Computed values

[DFT-PBE] Cl6LaY (space group P-6, #174): cell volume per atom = 25.9 Å3/atom
[PET-OMAD-S+D3(BJ) (machine-learned potential)] In2SeTe (space group R3m, #160) (remark: without LO-TO splitting): top zone-centre optical mode = 214 cm⁻¹
[DFT-PBE] HfO8TiV2 (space group Pm, #6) (remark: doubtful: it includes the strain energy of another functional's geometry): E_form = -2.70 eV per atom
[DFT (r2SCAN)] CuAu-type NiPt, Pd replacing Pt (PdPt), 1/16 substitution: electronic DOS in a window of about ±0.4 eV centered on the Fermi energy = 1.018 states/eV per atom, spin polarization near the Fermi level = -58.89 %, net spin magnetization integrated over the cell = 20.19 Bohr magnetons, largest local spin magnetic moment μ_spin = 0.918 Bohr magnetons
[PET-OMAD-S (machine-learned potential)] Ga2Li2S3Se (space group Cm, #8): transverse elastic wave velocity in the polycrystal = 2.253 km s⁻¹, elastic-constant Debye temperature T_D = 275.0 K
[DFT-PBE] Ga5As4Sb (space group R3m), (11-20) surface, 6.2 Å film: mean NN distance = 2.501 Å, vertical distance between the film's topmost and bottommost nuclei = 5.002 Å, shortest nearest-neighbor distance = 2.463 Å
[DFT (r2SCAN)] beta-Si3N4 (space group P63/m), (0001) surface, 4.3 Å film: calculated band gap = 1.62 eV [lab value: bulk Si3N4 (amorphous): band gap = 5.0 eV (approximate value)]
[PET-MAD-S 1.6 (machine-learned potential)] Ga2S2Se (space group Cc, #9): E_form = -0.79 eV per atom
[PW91] HfTi3N4 (space group Pmmm): electronic DOS in a window of about ±0.4 eV centered on the Fermi energy = 0.386 states/eV per atom
[CHGNet 0.3.0 (machine-learned potential)] MgTa2O6 (space group P42/mnm), (001) surface, 18.4 Å film: γ_surf = 1.57 J/m²
[hybrid DFT (HSE06)] Br4Cl2LaSc (space group Pm, #6): calculated band gap = 3.53 eV
[MS2] HfSi (hafnium monosilicide) (space group P63/mmc, #194) (remark: doubtful): electronic DOS in a window of about ±0.2 eV centered on the Fermi energy = 0.267 states/eV per atom, Fermi velocity averaged over the Fermi surface = 5.182 10⁵ m/s